Calculated properties

triclinic Tl$_2$In$_2$BrCl$_5$ [P1] by PBEsol → E$_f$ -1.0 eV/atom
Li2YSbTeSe3 [Pm] by PET-OMAD-S (machine-learned potential) → E$_f$ -1.1 eV/atom
tetragonal Zr$_4$C$_3$N [P4/mmm] by MS0 → E$_f$ -1.2 eV/atom
ZnCdP4 [Pc] by BEEF-vdW → E$_f$ -0.2 eV/atom
monoclinic Hg$_3$Sb$_2$AsP$_3$ [Cm] by optB88-vdW (remark: doubtful: it includes the strain energy of another functional's geometry) → E$_f$ 0.1 eV/atom
MgCu2SiS2Se2 [C2] by PET-OMAD-S (machine-learned potential) → E$_f$ -0.6 eV/atom
rhombohedral In$_2$Al$_2$PSb$_3$ [R3m] by LDA (remark: doubtful: it includes the strain energy of another functional's geometry) → E$_f$ -0.1 eV/atom
orthorhombic KZrF$_5$ [Immm] by SG4 → E$_f$ -3.5 eV/atom